Computed values

Si2N2O [Cmc2_1, No. 36], complex formed by substitutional boron on the silicon site and a hydrogen interstitial, charge -1, spin 1/2, about C1 symmetry, nucleus: O with 1 B at 1.48 Å and 1 Si at 1.60 Å, 2.29 Å from the atom with the most spin by r²SCAN on HSE06 geometries (remark: this charge is never the stable one) -> quadrupolar coupling constant χ of oxygen-17 -6.31 MHz, net spin within the atom's Voronoi cell 0.044 electrons
diamond cubic Si, substitutional scandium atom, μ_tot(q = 0) = 1 μB, μ_tot(q = -1) = 0 μB by HSE06 + one-dimensional multiphonon theory (remark: from an extrapolated curve; near or past the s-wave limit, so it only shows fast capture; such values missed their lab check badly, and real capture can be far faster) -> hole capture cross section by direct multiphonon emission at room temperature for the defect in charge state -1 1.2e-13 cm², hole capture cross section by direct multiphonon emission at 150 K for the defect in charge state -1 1.8e-13 cm², hole capture cross section by direct multiphonon emission at 450 K for the defect in charge state -1 8.2e-14 cm², direct multiphonon rate coefficient for hole capture at room temperature into the defect with initial charge q = -1 1.8e-06 cm³/s, thermal activation energy of σp near 300 K, hole capture by the defect in charge state -1 -0.02 eV
stack of Si3N4 on the polar faces of GaN, IF2, GaN(000-1) N-face/Si3N4 by HSE (remark: one small model of the interface; this method missed its lab check) -> valence band offset, E_VBM(GaN) − E_VBM(a-Si3N4) -0.28 eV, conduction band minimum of amorphous Si3N4 relative to the GaN conduction band minimum 1.52 eV
rutile-phase TiO2 with 1 substitutional Hf on the Ti sublattice per 8-formula-unit supercell, strained (110) film, lattice-matched in plane to IrO2, space group No. 8, Cm by DFT-LDA (remark: not checked against measurements; functionals give different space groups; for one orientation of the dopants) -> calculated band gap 2.11 eV
α-cristobalite SiO2(101) with an F coverage of 4.9 nm⁻², reaction Si* + F* + Htfac(g) → Si(tfac)* + HF(g) (tfac = trifluoroacetylacetonate) at a top Si atom (originally bonded to 3 O and 1 F), in-plane supercell area: 1.63 nm2 by ωB97M-V//r²SCAN+rVV10 (remark: not checked against measurements) -> ligand-uptake reaction energy 0.52 eV
reactant complex of the gas-phase abstraction Cu(iPr-amd) + CH3 → Cu(CH3CH(CH2)NC(CH3)NCH(CH3)CH3) + CH4, doublet; iPr-amd: N,N'-diisopropylacetamidinate by ωB97X-D3(BJ) -> entropy change from the isolated reactants at 298 K and 1 bar -142.4 J/(mol K), Cu–C distance for the extra bond between the two reactants 1.92 Å, Mayer bond order of the additional Cu–C bond between the two reactants 1.03, Hirshfeld charge of the first reactant fragment 0.29 e, net spin population (α − β) on the first reactant moiety 0.86
a-InGaZnO4 model prepared by cooling at 270 K/ps, In atom (bonded to 6 O at 2.12 to 2.32 Å), sample 2, generated by quenching, no defect introduced by r²SCAN with semicore states (remark: such values missed their lab check, which had only other elements; a learned potential made the glass) -> ¹¹⁵In NQCC (C_Q) -163 MHz
GaSb [F-43m, No. 216], Frank partial at the edge of an interstitial-type faulted loop, (111) stacking fault bounded by 1/3⟨111⟩ partials running along ⟨110⟩, minimum-energy core found, arrayed dipoles with a core-to-core spacing of 22 Å by r²SCAN (remark: not checked against measurements) -> Kb²/4π 0.293 eV/Å, ΔV/L, averaged over the Ga and Sb cores 1.7 Å³/Å
wurtzite Al0.75Sc0.25N alloyed with La at 16.7% of the cation sites, (0001) film, -3% epitaxial strain, one Al28Sc12La8N48 SQS supercell by r²SCAN+rVV10 -> density 4.308 g/cc, ω_eff,⊥ of the polar phonons (⊥ c) 487 cm⁻¹, effective polar phonon frequency for E ∥ c 446 cm⁻¹
monoclinic ZrO2 [P2_1/c, No. 14], complex formed by substitutional fluorine on the oxygen site and a fluorine interstitial, charge 0, on the O site with 3 Zr at 2.05 to 2.16 Å, atom: Zr with 6 O at 2.05 to 2.33 Å and 2 F at 2.31 to 2.44 Å, 2.3 Å from the defect by PBEsol ΔSCF on r²SCAN geometries (remark: such values missed their lab check, which had only other elements) -> binding-energy shift of the Zr 3d photoemission peak from its position in the defect-free material 0.49 eV
a-In-Ga-O (cation ratio In:Ga = 1:5), O vacancy (charge +1; the missing O was bonded to 3 Ga; nearest metals Ga at 1.2 Å, Ga at 1.8 Å, Ga at 3.3 Å, Ga at 3.6 Å and Ga at 3.6 Å) by HSE06 on r²SCAN geometries (remark: not checked against measurements; a learned potential made the glass; this form is never the stable one in HSE06) -> standard deviation of the full EPR spectrum due to In, Ga and H hyperfine splittings 84.1 mT, rms width of the whole ESR spectrum from In, Ga and H hyperfine coupling with the dominant nucleus omitted 50.3 mT, fractional spin participation ratio in a supercell of approximately 180 atoms 0.039
fluorinated bixbyite Y2O3(111), with 3.1 F per nm², reaction Y(CH3)2* + F* + CH4(g) → Y(CH3)3* + HF(g) at a top Y atom (originally bonded to 3 O and 3 F), 1.94 nm² cell by r²SCAN+rVV10 (remark: not checked against measurements; a state may be metastable) -> ligand-uptake reaction energy 3.14 eV
Cu [Fm-3m], free-standing 1.07 nm thick (100) film, 6 atomic layers, with 7.8 O atoms/nm² adsorbed in an ordered layer on the top face, 300 K, current along [001] by r²SCAN (remark: not checked against measurements) -> width-normalized ballistic conductance at ΔEF = -0.2 eV 10.6 G₀/nm, width-normalized ballistic conductance at ΔEF = -0.1 eV 10.7 G₀/nm, width-normalized ballistic conductance at ΔEF = +0.1 eV 11.4 G₀/nm, width-normalized ballistic conductance at ΔEF = +0.2 eV 10.4 G₀/nm
C54 TiSi2 [Fddd, No. 70], substitutional palladium on the titanium site by GGA-PBEsol (remark: not checked against measurements) -> lowest eigenvalue of the elastic dipole tensor (positive for lattice expansion) -3.0 eV, median of the three elastic dipole tensor eigenvalues (positive when the crystal tends to expand) -0.2 eV, maximum eigenvalue of the elastic dipole tensor Pij (positive = expansive) 0.6 eV
tetragonal (P42/nmc) ZrO2:Ca with Ca at a cation-site fraction of 3.12% and compensating V_O at an O-site fraction of 1.56%, in-plane cell vectors of the polar phase's (001) plane scaled by -2% biaxial strain, own orientation of lowest energy, one special quasi-random Zr31CaO63 cell by DFT-LDA (remark: the same calculation in r2SCAN+rVV10 missed its lab check) -> direction-averaged clamped-strain static permittivity 34.1, static permittivity normal to the film at fixed strain, with its fourfold axis in the film's plane 42.7, lowest principal clamped static permittivity ε^S 21.3, intermediate principal low-frequency dielectric constant at constant strain, ionic plus electronic 37.8, maximum principal value of the clamped static dielectric tensor (constant strain) 43.1
reaction Al(EtCp)Cl* → Al(EtCp)* + Cl* on Al-terminated RuAl(100) by harmonic transition-state theory on RPBE//rev-vdW-DF2 -> decadic logarithm of the forward rate coefficient in s⁻¹ at 200 °C 10.7, decadic logarithm of the forward rate coefficient in s⁻¹ at 300 °C 11.1, decadic logarithm of the forward rate coefficient in s⁻¹ at 400 °C 11.3